Calculated properties

Formula, Symmetry, System, Functional, Remark, Result, experiment
cubic diamond (C), -, "substitutional Ni, net spin 1 μB at charge +1 and 2 μB at charge 0", DD-r2SCAN, the spin is unsure; such values missed their lab check, full width at half maximum of the emission band at 0 K for electron capture at charge +1 0.22 eV; FWHM at 0 K of the luminescence from hole capture by a centre of charge 0 0.23 eV, -
SiH3SiH2(ads) on Mo(321), -, -, r2SCAN+rVV10//rev-vdW-DF2, "the same calculation in rev-vdW-DF2 missed its lab check; an adsorbate has partly split; some starts fell apart, so it may be short-lived", formation energy w.r.t. SiH4(g) + H2(g) -3.83 eV, -
beta-Si3N4, "P63/m, #176", "Si interstitial, charge -1, spin 1/2, about Cs symmetry, nucleus: N with 3 Si at 1.73 to 1.75 Å, 2.96 Å from the atom with the most spin, mean of 2 alike", HSE06 hybrid DFT, -, ¹⁴N HFC principal value A_ii (lowest in magnitude) 2.00 MHz; intermediate-magnitude principal value of the ¹⁴N hyperfine tensor 2.04 MHz; largest-magnitude principal value of the ¹⁴N hyperfine tensor 5.43 MHz; core-polarization correction to the ¹⁴N Fermi-contact hyperfine coupling -0.97 MHz, -
Hf2Si, "I4/mcm, #140", Hf vacancy, RPBE + transition-state theory with r2SCAN vibrations, the same calculation in r2SCAN missed its lab check on diffusion in compounds, "log₁₀ of the defect's own diffusivity parallel to c (cm²/s, not multiplied by defect concentration) at 300 °C -17.2", -
"otherwise clean Si0.5Ge0.5(001)(2×1) of an unrelaxed epilayer lattice-locked to silicon, −2.0% biaxial strain", -, "reaction SiHCl2* → SiCl2* + H* (decomposition of an adsorbed fragment; the group's H moves to a surface Si atom that is three or more bonds from its site, and its Si atom bonds to a surface Ge atom that is two bonds from its site) at the two atoms of one dimer (Si-SiHCl2 and Si-H), 2.36 nm² cell", r2SCAN+rVV10, one random arrangement of the alloy; the reference surface relaxed to a lower form, d(H–Si) at the TS (bond formed) 2.06 Å; d(Si–Ge) at the TS (bond formed) 2.51 Å; TS bond length of the Si–H bond that is cleaved 1.72 Å; lower bound on the imaginary frequency of the transition state 312 cm⁻¹, -
gas-phase reaction Si(OtBu)4 + H2O → Si(OH)(OtBu)3 + tBuOH, -, -, ωB97M(2)//PBE0-D3(BJ), not checked against measurements; the barrier from the reactants' complex may be much higher, "ΔH‡ (298 K), one step, relative to separated reactants 129.9 kJ/mol", -
"rearranged form of bare C54-TiSi2(001), after adsorbing 11.5 Cl per nm²", -, "reaction Cl(g) → Cl(surface), 1.57 nm² cell", rev-vdW-DF2//r2SCAN+rVV10, "not checked against measurements; a rebuilt layer, which a real surface needn't reach", average ΔE of reaction over the coverage range from zero to the present coverage -3.49 eV, -
bare Ru(0001) versus amorphous Si3N4 with 4.3 NH2 and 4.3 NH per nm², -, "initial uptake of tricarbonyl(2,3-dimethylbutadiene)ruthenium after the inhibitor trimethoxy(propyl)silane (100 Pa; a full layer wherever it stays), precursor at 10 Pa", transition-state theory on rev-vdW-DF2//r2SCAN+rVV10 (no better than guessing on published processes), "this method missed its lab check on sticking probabilities; first steps on ideal surfaces, not a film's selectivity; one patch of a glass that a learned potential made; the slab has a lower form; this approach missed its lab check on selectivity; uptake on Ru(0001) may be too high", decadic logarithm of the uptake rate ratio r(Ru(0001))/r(Si3N4) at 150 °C -3.1; decadic logarithm of the uptake rate ratio r(Ru(0001))/r(Si3N4) at 250 °C -3.0; decadic logarithm of the uptake rate ratio r(Ru(0001))/r(Si3N4) at 350 °C -2.9, -
Sc(C2H4)Cl2* → ScCl2* + C2H4* on Al/Sc-terminated Al3Sc(111), -, -, RPBE//rev-vdW-DF2, -, activation energy from the adsorbed reactant 0.22 eV, -
Rh2P, "Fm-3m, #225", -, DFT (PBEsol), -, lattice parameter along the a axis 5.484 Å, a = 5.51 Å (fluorite type)
beta-Ga2O3, C2/m, "Cl on O's site next to Li on Ga's site, in its lowest form at each charge", r2SCAN meta-GGA, not checked against measurements, V_rel (q = 0) 9.1 Å³, -
NH2 adsorbed on Ir(111) precovered with 1.9 (MeCp) per nm², -, 1.61 nm² cell, optB88-vdW//rev-vdW-DF2, the same calculation in rev-vdW-DF2 missed its lab check on clean surfaces, formation energy w.r.t. NH3(g) + H2(g) -0.20 eV, -